First-principles data

Calculations on LaAuZnAsP (P3m1, No. 156) with DFT-PBE yield a net magnetic moment μ of 0.0 μB/atom.
Calculations on Hg₇Ga₂H₂Te₉ (Amm2, No. 38) with r²SCAN+D4 yield a net magnetic moment μ of 0.0 μB/atom.
Calculations on post-perovskite CaRhO₃ with DFT-PBEsol yield a net magnetic moment μ of 0.0 μB/atom.
Calculations on LiGaSi₂N₄ (Pc, No. 7) with r²SCAN+rVV10 yield a net magnetic moment μ of 0.0 μB/atom.
With DFT-r2SCAN, we obtain for Cs4CaF6 (R-3) a net magnetic moment μ of 0.0 μB/atom.
With r²SCAN+rVV10, we obtain for Cs₂RbAlCl₆ (Fm3̄m, No. 225) a net magnetic moment μ of 0.0 μB/atom.
With DFT-r2SCAN, we obtain for orthorhombic barium difluoride a net magnetic moment μ of 0.0 μB/atom.
With DFT-r2SCAN, we obtain for GeNbS₄ (Pm, No. 6) a net magnetic moment μ of 0.0 μB/atom.